C54 TiGe2 in Fddd, (001) surface, 6.6 Å film | PBEsol | work function φ: 4.12 eV
LiZn(110) surface in Pm$\bar{3}$m, 4.3 Å film | PBE+D3(BJ) | work function φ: 2.96 eV
O$_4$RuV(010) surface in P2$_1$/c, 7.2 Å film | PBEsol | work function φ: 5.41 eV
Fe2B in I4/mcm, (101) surface, 8.0 Å film | r2SCAN (remark: doubtful) | work function φ: 4.18 eV; vs experiment: Fe2B (I4/mcm): work function = 3.3 eV
CHfNZr(11$\bar{2}$0) surface in R3m, 9.7 Å film | PBEsol | work function φ: 3.28 eV
CuNa$_2$O$_2$(010) surface in Immm, 6.8 Å film | PBE | work function φ: 3.13 eV
Mo$_2$Si$_6$W(001) surface in C222, 6.6 Å film | LDA | work function φ: 4.36 eV
LiO$_3$Os(11$\bar{2}$0) surface in R$\bar{3}$c, 10.2 Å film | PBEsol | work function φ: 5.24 eV
MgIn in P4/mmm, (110) surface, 18.3 Å film | PBEsol | work function φ: 3.96 eV
CoSc$_2$(101) surface in I4/mcm, 6.3 Å film | PBE | work function φ: 3.42 eV
Fe$_2$Ru(100) surface in Fmmm, 4.3 Å film | PBE | work function φ: 3.96 eV
NbS$_2$Te$_2$Zr in P2/m, 2D slab, 1 layer | r²SCAN+D3(BJ) | work function φ: 4.86 eV
Cu$_3$Sn(0001) surface in P6$_3$/mmc, 8.5 Å film | PBEsol | work function φ: 4.54 eV
Rh2P in Fm-3m, (111) surface, 9.5 Å film | PBEsol | work function φ: 4.62 eV
Ni$_3$Sn$_2$(100) surface in Pnma, 7.1 Å film | PBEsol | work function φ: 4.58 eV
AlB$_2$Fe$_2$(100) surface in Cmmm, 7.2 Å film | r2SCAN (remark: doubtful) | work function φ: 4.65 eV
Heusler Co$_2$FeIn(110) surface in Fm$\bar{3}$m, 4.2 Å film | PBEsol | work function φ: 4.61 eV
AlCoRu(100) surface in I4mm, 5.7 Å film | PBEsol | work function φ: 4.67 eV
epsilon-NTi$_2$(001) surface, 7.5 Å film | rVV10 | work function φ: 3.56 eV
fluorite-type PtSn$_2$(111) surface, 3.8 Å film | PBEsol | work function φ: 4.17 eV
rock-salt NZr(110) surface in Fm$\bar{3}$m, 9.6 Å film | LDA | work function φ: 3.12 eV; vs experiment: NZr (Fm-3m): work function = 3.9 eV
PdTe$_2$, film with its surfaces parallel to the (10$\bar{1}$0) planes, about 10 Å thick, with Se for the outermost Te | vdW-DF-cx | work function φ: 5.37 eV
Co$_3$Fe$_2$(001) surface in I4/mmm, 7.1 Å film | PBE | work function φ: 4.03 eV
MoSi$_4$W, film with its surfaces parallel to the (100) planes, about 8 Å thick ({001} on the underlying tetragonal axes), with Al for the outermost Si | PBEsol | work function φ: 3.36 eV
GeSiZr$_2$(010) surface in P2$_1$/m, 5.8 Å film | r2SCAN | work function φ: 3.75 eV
Ni3Fe in Pmmn, (100) surface, 8.0 Å film | PBEsol | work function φ: 5.16 eV
GeBi2Te4, Pb substituting for Bi in a sheet, under +1% of biaxial strain in its plane, 1 in 8 | r2SCAN (remark: doubtful: the k-mesh, or the interpolation on it, may be too coarse) | work function φ: 5.44 eV
CrNbSe$_4$ in Pmn2$_1$, 2D slab, 1 layer | HSE06 (remark: doubtful: this k-mesh is coarse for a metal) | work function φ: 5.59 eV
CuTe, substitutional phosphorus on the tellurium site ($\mathrm{P_{Te}}$) in a sheet, 12.5% P | PBE (remark: doubtful) | work function φ: 4.49 eV
NaSbSn(10$\bar{1}$0) surface in P6$_3$mc, 7.5 Å film | PBEsol | work function φ: 3.58 eV
AlSb in Cmcm, (100) surface, 5.5 Å film | LDA | work function φ: 4.97 eV; vs experiment: AlSb (zincblende, F-43m): work function = 4.86 eV
SnP in I4mm, (110) surface, 5.4 Å film | PBEsol+D3 | work function φ: 4.66 eV